Calculated properties

wurtzite CdS (P63mc) with Br on 2.78% of the S sites (5.5×10²⁰ cm⁻³), periodic array of neutral dopants, at the undoped r2SCAN+rVV10 lattice, no spin-orbit coupling
functional: r²SCAN
remark: not checked against measurements
VBM energy of the doped crystal relative to the pristine VBM, after alignment at the host cores: -0.026 eV
VBM spectral weight: 95 %
Br character at the top of the valence band: 0.4 %
CBM energy of the doped crystal relative to the pristine CBM, after alignment at the host cores: -0.047 eV
CBM spectral weight: 100 %
bromine character of the conduction band edge: 0.8 %

F-43m GaAs host with phosphorus incorporated at 3.12% of the arsenic lattice positions (6.9×10²⁰ cm⁻³), neutral dopants in a periodic supercell, undoped r2SCAN lattice parameters, without SOC
functional: r²SCAN
remark: not checked against measurements
VBM energy of the doped crystal relative to the pristine VBM, after alignment at the host cores: -0.013 eV
VBM spectral weight: 100 %
P character at the top of the valence band: 1.9 %
CBM energy of the doped crystal relative to the pristine CBM, after alignment at the host cores: -0.003 eV
CBM spectral weight: 100 %
phosphorus character of the conduction band edge: 1.8 %

fluorine-doped 2H-MoTe₂ (P63/mmc) at a doping level of 5.4×10²⁰ atoms/cm³ (2.08% Te-site substitution), bulk vdW solid, neutral dopant array, undoped-host lattice parameters from r2SCAN+rVV10, site point group m, SOC off
functional: LAK on r²SCAN+rVV10 geometries
remark: not checked against measurements; another form is close in energy, and other methods may prefer it
VBM energy of the doped crystal relative to the pristine VBM, after alignment at the host cores: -0.001 eV
VBM spectral weight: 97 %
F character at the top of the valence band: 0.2 %
valence band edge spin splitting (minority minus majority): 0.018 eV
CBM energy of the doped crystal relative to the pristine CBM, after alignment at the host cores: 0.012 eV
CBM spectral weight: 91 %

SiGe (F-43m) with S on 1.56% of the Ge sites (3.7×10²⁰ cm⁻³), ordered alloy, periodic array of neutral dopants, at the undoped r2SCAN lattice, site symmetry -43m, no spin-orbit coupling
functional: TASK on r²SCAN geometries
remark: not checked against measurements; another form is close in energy, and other methods may prefer it; its carriers are neither clearly free nor bound
VBM energy of the doped crystal relative to the pristine VBM, after alignment at the host cores: -0.049 eV
VBM spectral weight: 97 %
S character at the top of the valence band: 0.6 %

hexagonal SiC (4H, P6₃mc) containing 7.6×10²⁰ Pb atoms/cm³ in place of 1.56% of the C atoms, periodically repeated neutral dopants, h site coordinated by 4 Si, r2SCAN lattice constants of the pristine host, site symmetry 3m, no SOC
functional: TASK on r²SCAN geometries
remark: not checked against measurements; another form is close in energy, and other methods may prefer it
VBM energy of the doped crystal relative to the pristine VBM, after alignment at the host cores: -0.138 eV
VBM spectral weight: 82 %
Pb character at the top of the valence band: 1.2 %
CBM energy of the doped crystal relative to the pristine CBM, after alignment at the host cores: -0.038 eV
CBM spectral weight: 91 %
lead character of the conduction band edge: 2.4 %

Ti-doped Si₃Ge (P-4m2, 2.08% of Si sites substituted, 7.5×10²⁰ cm⁻³), ordered alloy, periodic array of neutral dopants, site beside 2 Si and 2 Ge, at the undoped r2SCAN lattice, no spin-orbit coupling
functional: HSE06 on r²SCAN geometries
remark: not checked against measurements
VBM energy of the doped crystal relative to the pristine VBM, after alignment at the host cores: -0.117 eV
VBM spectral weight: 91 %
Ti character at the top of the valence band: 11 %
CBM energy of the doped crystal relative to the pristine CBM, after alignment at the host cores: 0.054 eV
CBM spectral weight: 89 %
titanium character of the conduction band edge: 1.7 %

2H-MoSe2 (P63/mmc) with P on 1% of the Se sites (3.2×10²⁰ cm⁻³), bulk layered crystal, periodic array of neutral dopants, at the undoped r2SCAN+rVV10 lattice, no spin-orbit coupling
functional: TASK on r²SCAN+rVV10 geometries
remark: not checked against measurements
VBM energy of the doped crystal relative to the pristine VBM, after alignment at the host cores: 0.069 eV
VBM spectral weight: 90 %
P character at the top of the valence band: 3.6 %
CBM energy of the doped crystal relative to the pristine CBM, after alignment at the host cores: 0.014 eV
CBM spectral weight: 99 %
phosphorus character of the conduction band edge: 0.1 %

tin-doped cubic BN (space group F-43m), 3.12% B-site substitution, 2.7×10²¹ cm⁻³, neutral dopants in a periodic supercell, undoped r2SCAN lattice parameters, without SOC
functional: TASK on r²SCAN geometries
remark: not checked against measurements
VBM energy of the doped crystal relative to the pristine VBM, after alignment at the host cores: -0.003 eV
VBM spectral weight: 92 %
Sn character at the top of the valence band: 2.5 %
CBM energy of the doped crystal relative to the pristine CBM, after alignment at the host cores: -0.231 eV
CBM spectral weight: 96 %
tin character of the conduction band edge: 13 %

F-43m CdTe host with copper incorporated at 3.12% of the cadmium lattice positions (4.5×10²⁰ cm⁻³), neutral dopants in a periodic supercell, lattice constants fixed at the undoped r2SCAN+rVV10 values, without SOC
functional: LAK on r²SCAN geometries
remark: not checked against measurements
VBM energy of the doped crystal relative to the pristine VBM, after alignment at the host cores: 0.136 eV
VBM spectral weight: 83 %
Cu character at the top of the valence band: 15 %
valence band edge spin splitting (minority minus majority): 0.013 eV
CBM energy of the doped crystal relative to the pristine CBM, after alignment at the host cores: 0.021 eV
CBM spectral weight: 100 %

Si-doped GaAlAs₂ (P-4m2, 1.4×10²¹ cm⁻³, 12.5% of Ga sites substituted), ordered alloy, periodically repeated neutral dopants, lattice constants fixed at the undoped r2SCAN values, no SOC
functional: TASK on r²SCAN geometries
remark: not checked against measurements
VBM energy of the doped crystal relative to the pristine VBM, after alignment at the host cores: -0.096 eV
VBM spectral weight: 97 %
Si character at the top of the valence band: 0.6 %
CBM energy of the doped crystal relative to the pristine CBM, after alignment at the host cores: -0.212 eV
CBM spectral weight: 96 %
silicon character of the conduction band edge: 7.6 %

R3m phase of InGaZnO₄ with lead impurities occupying 6.25% of the zinc lattice sites (7.7×10²⁰ per cm³), periodically doped crystal, Ga and Zn segregated by layer, neutral dopants in a Cs configuration, cell held at the pristine r2SCAN size and shape, no spin-orbit interaction
functional: TASK on r²SCAN geometries
remark: not checked against measurements
VBM energy of the doped crystal relative to the pristine VBM, after alignment at the host cores: -0.036 eV
VBM spectral weight: 93 %
Pb character at the top of the valence band: 0.2 %

MgZnO₂ in space group Pmc2₁ with 3.12% Sn substitution on the Mg sublattice, 6.6×10²⁰ cm⁻³, ordered alloy, periodically repeated neutral dopants, lattice constants fixed at the undoped r2SCAN values, no SOC
functional: LAK on r²SCAN geometries
remark: not checked against measurements
VBM energy of the doped crystal relative to the pristine VBM, after alignment at the host cores: -0.006 eV
VBM spectral weight: 95 %
Sn character at the top of the valence band: 0.0 %

monoclinic β-Ga₂O₃ (C2/m) with 4.17% of the Ga atoms replaced by As (1.6×10²¹ cm⁻³), ordered neutral dopants, site CN = 6 (O neighbors), undoped-host lattice (r2SCAN), site sym. m, w/o SOC
functional: TASK on r²SCAN geometries
remark: not checked against measurements; another form is close in energy, and other methods may prefer it
VBM energy of the doped crystal relative to the pristine VBM, after alignment at the host cores: -0.036 eV
VBM spectral weight: 93 %
As character at the top of the valence band: 0.1 %

4H-SiC (P63mc) with Ti on 2.78% of the C sites (1.3×10²¹ cm⁻³), periodic array of neutral dopants, site beside 4 Si (quasi-cubic), at the undoped r2SCAN lattice, site symmetry m, no spin-orbit coupling
functional: HSE06 on r²SCAN geometries
remark: not checked against measurements
VBM energy of the doped crystal relative to the pristine VBM, after alignment at the host cores: -0.156 eV
VBM spectral weight: 82 %
Ti character at the top of the valence band: 2.0 %
CBM energy of the doped crystal relative to the pristine CBM, after alignment at the host cores: -0.010 eV
CBM spectral weight: 55 %
titanium character of the conduction band edge: 23 %

4H-SiC (P63mc) with Pb on 2.78% of the Si sites (1.3×10²¹ cm⁻³), periodic array of neutral dopants, site beside 4 C (hexagonal), at the undoped r2SCAN lattice, site symmetry 3m, no spin-orbit coupling
functional: TASK on r²SCAN geometries
remark: not checked against measurements; another form is close in energy, and other methods may prefer it
VBM energy of the doped crystal relative to the pristine VBM, after alignment at the host cores: 0.092 eV
VBM spectral weight: 78 %
Pb character at the top of the valence band: 6.1 %
CBM energy of the doped crystal relative to the pristine CBM, after alignment at the host cores: 0.049 eV
CBM spectral weight: 96 %
lead character of the conduction band edge: 1.8 %

ZnO:S (P6_3mc, N_S = 5.9×10²⁰ cm⁻³, substitutional on 1.39% of the O sublattice), neutral dopants in a periodic supercell, undoped r2SCAN lattice parameters, without SOC
functional: r²SCAN
remark: not checked against measurements
VBM energy of the doped crystal relative to the pristine VBM, after alignment at the host cores: 0.027 eV
VBM spectral weight: 96 %
S character at the top of the valence band: 3.3 %
CBM energy of the doped crystal relative to the pristine CBM, after alignment at the host cores: 0.049 eV
CBM spectral weight: 99 %
sulfur character of the conduction band edge: 0.7 %